First-principles data

Ge(100)-p(2×2) (clean, buckled dimers), I atom (bonded to Ge of the surface; one of 2 alike) of reacted SiI4 (split into I2Si (on Ge) and 2 × I (on Ge)), at a coverage of 0.78/nm² / r²SCAN on r²SCAN+rVV10 geometries (remark: other products may be lower) / ground-state QTAIM charge of I -0.38 e / net Bader charge of the core-ionized iodine atom, core-hole charge included 0.15 e / screening electrons gained by the adsorbate with the core hole (Bader count, which overstates charge transfer) 0.35 / range of initial-state I 3d5/2 core-level shifts among like atoms (max − min) 0.18 eV